crystal; system; functional; remark; result
reduced-density amorphous InGaZnO4 (ρ = 5.24 g cm⁻³); metal atom (of those within 4 Å) whose 1s level changes most at interstitial H (charge +1); HSE06 on r²SCAN geometries; "such values missed their lab check; a learned potential made the glass; some sites aren't minima in HSE06"; "gallium-71 quadrupolar coupling magnitude C_Q averaged across 11 sites where the atom is gallium 17.1 MHz; min abs(C_Q) of ⁷¹Ga for 11 sites with Ga as that atom 7.4 MHz; highest gallium-71 quadrupolar coupling magnitude C_Q across 11 sites where the atom is gallium 29.3 MHz; site-to-site variation (1σ) in the magnitude of the ⁷¹Ga nuclear quadrupole coupling constant C_Q among 11 gallium sites 6.3 MHz"
amorphous In-Ga-Zn oxide (In:Ga:Zn = 2:1:2); "metal with a share of the trapped electrons at an O vacancy holding one H (charge -1; with two electrons trapped on metals)"; r2SCAN; "such values missed their lab check; a learned potential made the glass; most sites may ionize in a larger cell; some sites aren't minima in HSE06; some sites include a lasting rearrangement of the glass; most sites are probably less stable than at charge +1"; "gallium-71 quadrupolar coupling magnitude C_Q averaged across 5 sites where the atom is gallium 22.9 MHz; min abs(C_Q) of ⁷¹Ga for 5 sites with Ga as that atom 15.3 MHz; highest gallium-71 quadrupolar coupling magnitude C_Q across 5 sites where the atom is gallium 28.5 MHz; site-to-site variation (1σ) in the magnitude of the ⁷¹Ga nuclear quadrupole coupling constant C_Q among 5 gallium sites 5.4 MHz"
amorphous In-Ga-Zn oxide (In:Ga:Zn = 4:2:3); metal with a share of the trapped electrons at an O vacancy (charge 0); HSE06 on r²SCAN geometries; "such values missed their lab check; a learned potential made the glass; some sites may ionize in a larger cell"; "gallium-71 quadrupolar coupling magnitude C_Q averaged across 9 sites where the atom is gallium 16.7 MHz; min abs(C_Q) of ⁷¹Ga for 9 sites with Ga as that atom 10.3 MHz; highest gallium-71 quadrupolar coupling magnitude C_Q across 9 sites where the atom is gallium 26.3 MHz; site-to-site variation (1σ) in the magnitude of the ⁷¹Ga nuclear quadrupole coupling constant C_Q among 9 gallium sites 5.4 MHz"
amorphous In-Ga-O with In:Ga = 1:2; "nearest metal to an H on metal at an O vacancy holding one H (charge -1; with two electrons trapped on metals)"; r2SCAN; "such values missed their lab check; a learned potential made the glass; some sites may ionize in a larger cell; most sites are probably less stable than at charge +1"; "gallium-71 quadrupolar coupling magnitude C_Q averaged across 4 sites where the atom is gallium 23.3 MHz; min abs(C_Q) of ⁷¹Ga for 4 sites with Ga as that atom 13.6 MHz; highest gallium-71 quadrupolar coupling magnitude C_Q across 4 sites where the atom is gallium 35.8 MHz; site-to-site variation (1σ) in the magnitude of the ⁷¹Ga nuclear quadrupole coupling constant C_Q among 4 gallium sites 9.3 MHz"